Q: What does scalar-relativistic LDA give for an isolated Ru⁰–Cd⁰ atom pair (lowest electronic state found, relative to the separate atoms) (remark: not checked against measurements)?
A: The V(r = 2.4 Å) is -0.905 eV and the V(r = 2.6 Å) is -1.004 eV.

Q: What does r2SCAN+rVV10 give for the reaction SiHCl(g) → SiHCl* (addition to dangling bonds; one Si atom bonds to the bare site) at a bare Si atom on 4H-SiC (0001) surface with the remaining sites H-covered (a neighbouring Si bears H, 0.98 nm² cell) (remark: not checked against measurements)?
A: The reaction energy ΔE, separated reactants → product is -2.29 eV.

Task: estimate the HSE06 (relaxed in HSE06) + transition-state theory with r2SCAN prefactors result for oxygen vacancy (V_O) in amorphous indium gallium zinc oxide with In:Ga:Zn = 10:1:1 (177-atom sample no. 7) (remark: a learned potential made the glass; not checked against measurements; the highest saddle's energy is only estimated; corrected for the glass's own relaxation).
Answer: log10 D (cm²/s) at 300 °C, E_F at the CBM, with trapping in charge state 0 -12.1 and log10 D (cm²/s) at 400 °C, E_F at the CBM, with trapping in charge state 0 -10.6

Q: What does GGA-PBEsol give for Pt migration by the vacancy mechanism in Au (space group Fm-3m) (path: the lowest for long-range travel, on Au's site, paired with a vacancy of Au)?
A: The barrier height for migration is 1.22 eV.

Task: estimate the ωB97M-V//ωB97X-D3(BJ) result for the gas-phase dissociation CHF2CHF2⁻ (in loosely held pieces) → CHF2CF2 + H⁻ (parent molecule: 1,1,2,2-tetrafluoroethane) (remark: not checked against measurements; the ion is at best metastable).
Answer: dissociation energy D_0 3.11 eV

Task: estimate the GGA-PBEsol result for a single Zr self-diffusion hop by the vacancy mechanism in zirconium trialuminide (space group I4/mmm) (4.09 Å jump with fractional vector 0, 0, -0.24, D023 structure) (remark: not checked against measurements; may depend on the cell's size; the crystal distorts easily, so it may depend on the cell; another atom leaves its site on the way).
Answer: saddle-point energy relative to the initial state 6.07 eV

Q: What does PBE0-D3(BJ)//ωB97X-D3(BJ) give for gaseous ZrCl(OH) (name: chloro(hydroxo)zirconium) (remark: not checked against measurements)?
A: The vertical electron detachment energy of the anion is 0.91 eV.

Q: What does PBE0-D3(BJ)//ωB97X-D3(BJ) give for the ionizing electron–Ge(OH)2 collision producing Ge(OH) + OH⁺ + 2e in the gas phase (remark: not checked against measurements)?
A: The thermochemical threshold at 0 K is 17.36 eV.

Q: What does a collision-limit estimate on PBE0-D3(BJ) give for the gas-phase reaction SiH3(iPr) → SiH3 + iPr (remark: not checked against measurements)?
A: The log10 of an upper bound on the high-pressure rate constant in s⁻¹ at 200 °C is -16.2, the log10 of an upper bound on the high-pressure rate constant in s⁻¹ at 300 °C is -10.1 and the log10 of an upper bound on the high-pressure rate constant in s⁻¹ at 400 °C is -5.8.

Q: What does r2SCAN+rVV10 give for a single Mg atom adsorbed on Co(0001) (remark: this method missed its lab check on metal adatoms)?
A: The ΔE_ads from the free atom (negative = exothermic) is -2.339 eV.

Task: estimate the HSE06 ΔSCF on HSE06+D3(BJ) geometries result for an O atom (bonded to 1 H at 0.96 Å and 2 Hf at 2.12 to 2.18 Å; 1.2 Å into the amorphous HfO2 from the interface) in a stack of a-HfO2 on monolayer WS2 (remark: atoms' shifts narrowly missed their lab check; one small model of the interface).
Answer: O 1s chemical shift from the average binding energy in the bulk-like region of the amorphous HfO2 1.58 eV

Task: estimate the r2SCAN on r2SCAN+rVV10 geometries result for a vacuum-separated Hf0.5Zr0.5O2 (101) slab containing 4 cation planes and constructed from the non-centrosymmetric orthorhombic structure (space group Pca2_1) (polar axis c, Hf and Zr in alternate planes, with 3 H2O taken up on each face and 1 × (H⁺ taken off on the positive face and H⁺ added on the negative face) per 37 Å² cell) (remark: not checked against measurements; sensitive to the arrangement of H).
Answer: vacuum level offset ΔE_vac (positive polar face minus negative polar face) 1.13 eV